Calculated properties

Formula  Space group  System  Method  Remark  Mean density of states in a window of roughly ±0.4 eV centred on EF [states/eV per atom]
NbV3Rh4In2  Amm2  -  HISS  doubtful: the average over energy may be far from the value at the Fermi level itself, and can even change the other way  0.414
Ti3Nb13  Amm2  Ta_Nb center (site 3 of 7), 1 out of 26  r²SCAN+SOC  -  1.436
GaBPSb  Cm  Sn_Sb center (site 3 of 3), 1 out of 6  r2SCAN  -  0.095
Hf2Ge  I4/mcm  -  r²SCAN+SOC  -  0.389
Mg3Y2Cu  R-3m  Sc_Y center, 1 out of 8  HSE06  -  0.681
Ir2RhPt  P4/mmm  Pt_Rh[0] center, simulation box of 32 atoms  HSE06  -  1.008
NiAs-type aluminium phosphide  -  Ir_Al center, doped with 4.17% iridium  HSE06  -  0.093
TaCuZn2  Cmmm  -  BEEF-vdW  -  0.390
MgHfAl2  P4/mmm  Mg_Hf[0] center, simulation box of 32 atoms  mBEEF  -  0.331
Zr3Pd4Ge2Si2  C2/m  V_Zr[0] center (6-fold site), simulation box of 33 atoms  HSE06  -  0.252
Ti2Si3  P63/mmc  V_Ti[0] center, simulation box of 40 atoms  r²SCAN+rVV10  -  0.489
WRh3  P63/mmc  Sr_Rh center, doped with 5.56% strontium  r2SCAN  -  0.737